Simulation summary

| Formula | Symmetry | Method | Remark | Highest optical phonon frequency at Γ [1/cm] |
|---|---|---|---|---|
| cubic perovskite BaSiO3 | - | r2SCAN0 | without LO-TO splitting | 564 |
| NaBiSiS4 | P4/nnc | r²SCAN | without LO-TO splitting | 538 |
| ZrO(SeO3) | P21/m | r2SCAN+D4 | without LO-TO splitting | 879 |
| Sr2Mg2O(BO3)2 | R-3m, No. 166 | r2SCAN+rVV10 | without LO-TO splitting | 1269 |